Within r2SCAN+rVV10, LaYO$_{3}$ (100) (Pnma) covered by Bi$_{4}$Si$_{3}$O$_{12}$ (110) (I$\bar{4}$3d) is found to have a work of separation of 1.16 J/m², a shortest distance across of 2.05 Å and an interface dipole of 0.811 eV.
Cu$_{3}$VSe$_{4}$ (100) (P$\bar{4}$3m) covered by MoSi$_{2}$ (001) (I4/mmm) was studied in r2SCAN+rVV10 (remark: this method failed a lab check: work of separation), where its work of separation equals 1.01 J/m².
Fm-3m Cs2TeCl6(100) on Fd-3m Si(100), fit 4 was studied in r2SCAN+rVV10, where its work of separation equals 0.641 J/m², its shortest distance across equals 2.10 Å and its interface dipole equals -0.837 eV.
Within r2SCAN+rVV10, P4/nmm BiOI(001) on P63/mmc MoSe2(0001) is found to have a work of separation of 0.265 J/m², a shortest distance across of 3.83 Å and an interface dipole of -0.0303 eV.
Within r2SCAN+rVV10, Cu$_{3}$TaSe$_{4}$ (110) (P$\bar{4}$3m) covered by La$_{2}$O$_{3}$ (110) (Ia$\bar{3}$) is found to have a work of separation of 0.951 J/m², a shortest distance across of 1.86 Å and an interface dipole of -1.47 eV.
SnSe$_{2}$ (0001) (P$\bar{3}$m1) covered by ThOSe (001) (P4/nmm) was studied in r2SCAN+rVV10, where its work of separation equals 0.247 J/m², its shortest distance across equals 3.59 Å and its interface dipole equals -0.125 eV.
Fm-3m Rb2PtCl6(110) on F-43m GaAs(110) was studied in r2SCAN+rVV10, where its work of separation equals 0.350 J/m², its shortest distance across equals 2.23 Å and its interface dipole equals 1.18 eV.
C (0001) (P6$_{3}$/mmc) covered by Yb$_{3}$Si$_{5}$ (10$\bar{1}$0) (P$\bar{6}$2m) was studied in r2SCAN+rVV10, where its work of separation equals 0.542 J/m², its shortest distance across equals 2.80 Å and its contact potential equals -0.873 eV.
P-3m1 CaZn2As2(0001) on R-3m CaGa2As2(20-25) was studied in r2SCAN+rVV10, where its work of separation equals 0.746 J/m² and its shortest distance across equals 2.50 Å.
Within r2SCAN+rVV10, BaZnOS (110) (Cmcm) covered by Y$_{2}$SiO$_{5}$ (10$\bar{1}$) (C2/c) is found to have a work of separation of 1.67 J/m², a shortest distance across of 1.95 Å and an interface dipole of 1.48 eV.
Within r2SCAN+rVV10, SrMg$_{2}$Bi$_{2}$ (0001) (P$\bar{3}$m1) covered by BN (0001) (P6$_{3}$/mmc), fit 2 is found to have a work of separation of 0.358 J/m², a shortest distance across of 2.74 Å and an interface dipole of -1.11 eV.
TiC (100) (Fm$\bar{3}$m) covered by YPt$_{2}$ (110) (Fd$\bar{3}$m) was studied in r2SCAN+rVV10, where its work of separation equals 2.60 J/m², its shortest distance across equals 2.05 Å and its contact potential equals -0.219 eV.
NdScO$_{3}$ (100) (Pnma) covered by CoPt (001) (P4/mmm) was studied in r2SCAN+rVV10 (remark: this method failed a lab check: work of separation), where its work of separation equals 1.90 J/m².
BaZnOS (010) (Cmcm) covered by BiCuS$_{2}$ (001) (Pnma) was studied in r2SCAN+rVV10, where its work of separation equals 0.769 J/m², its shortest distance across equals 2.31 Å and its interface dipole equals 0.776 eV.
HfO$_{2}$ (110) (Fm$\bar{3}$m) covered by HfSiS (001) (P4/nmm), fit 2 was studied in r2SCAN+rVV10 (remark: this method failed a lab check: work of separation), where its work of separation equals 0.483 J/m².
BaNbO$_{3}$ (100) (Pm$\bar{3}$m) covered by Sn (110) (I4$_{1}$/amd) was studied in r2SCAN+rVV10, where its work of separation equals 1.19 J/m², its shortest distance across equals 3.39 Å and its contact potential equals 2.35 eV.
TiCoSb (100) (F$\bar{4}$3m) covered by CaZrO$_{3}$ (010) (Pnma), fit 2 was studied in r2SCAN+rVV10, where its work of separation equals 1.96 J/m², its shortest distance across equals 1.90 Å and its interface dipole equals -0.561 eV.
Within r2SCAN+rVV10, TiO$_{2}$ (101) (P4$_{2}$/mnm) covered by K$_{2}$Pt (111) (Fm$\bar{3}$m) is found to have a work of separation of 0.472 J/m², a shortest distance across of 2.71 Å and an interface dipole of -1.72 eV.
Within r2SCAN+rVV10, BaTe$_{2}$ (112) (I4/mcm) covered by LuPd (100) (Pm$\bar{3}$m) (remark: this method failed a lab check: work of separation) is found to have a work of separation of 2.11 J/m².
Within r2SCAN+rVV10, Pa-3 MgTe2(100) on P4/mmm K2PdCl4(001) is found to have a work of separation of 0.201 J/m², a shortest distance across of 3.51 Å and an interface dipole of 1.10 eV.
Within r2SCAN+rVV10, I41/amd Mo2N(001) on Pm-3m Cu3Au(100) is found to have a work of separation of 2.95 J/m², a shortest distance across of 1.99 Å and a contact potential of -0.722 eV.
Within r2SCAN+rVV10, CsO (011) (Immm) covered by KCuO$_{2}$ (110) (Cmcm) is found to have a work of separation of 0.343 J/m², a shortest distance across of 2.79 Å and an interface dipole of 0.895 eV.
R-3m KBiS2(10-14) on F-43m CdSe(110) was studied in r2SCAN+rVV10, where its work of separation equals 0.448 J/m², its shortest distance across equals 2.58 Å and its interface dipole equals -1.13 eV.
Within r2SCAN+rVV10, Pnma BiF3(100) on F-43m InP(111)B is found to have a work of separation of 1.02 J/m², a shortest distance across of 2.12 Å and an interface dipole of -0.627 eV.
PbTe (110) (Fm$\bar{3}$m) covered by Cu$_{2}$SiS$_{3}$ (010) (Cc) was studied in r2SCAN+rVV10, where its work of separation equals 0.469 J/m², its shortest distance across equals 2.52 Å and its interface dipole equals 0.899 eV.
Within r2SCAN+rVV10, PbSe (100) (Fm$\bar{3}$m) covered by TmIn$_{3}$ (100) (Pm$\bar{3}$m) (remark: this method failed a lab check: work of separation) is found to have a work of separation of 1.42 J/m².
Within r2SCAN+rVV10, P (010) (Cmce) covered by Ag$_{2}$BaGeS$_{4}$ (001) (I$\bar{4}$2m) is found to have a work of separation of 0.309 J/m², a shortest distance across of 2.78 Å and an interface dipole of 0.256 eV.
BiGaO$_{3}$ (010) (Pcca) covered by 4H SiC (11$\bar{2}$0) was studied in r2SCAN+rVV10, where its work of separation equals 1.28 J/m², its shortest distance across equals 1.72 Å and its interface dipole equals 2.29 eV.
Si$_{2}$CN$_{4}$ (100) (Aea2) covered by LaRh (111) (Cmcm) was studied in r2SCAN+rVV10 (remark: this method failed a lab check: work of separation), where its work of separation equals 2.24 J/m².
KMnF$_{3}$ (100) (Pm$\bar{3}$m) covered by NaBr (100) (Fm$\bar{3}$m) was studied in r2SCAN+rVV10, where its work of separation equals 0.671 J/m², its shortest distance across equals 2.50 Å and its interface dipole equals 1.22 eV.
Within r2SCAN+rVV10, Pnma YScO3(100) on Pnma GeSe(001) is found to have a work of separation of 0.848 J/m², a shortest distance across of 1.88 Å and an interface dipole of -0.220 eV.
P42/nmc HfO2(100) on Imma Zn2SnO4(010) [spinel (110)], fit 3 was studied in r2SCAN+rVV10, where its work of separation equals 2.73 J/m², its shortest distance across equals 2.01 Å and its interface dipole equals -1.33 eV.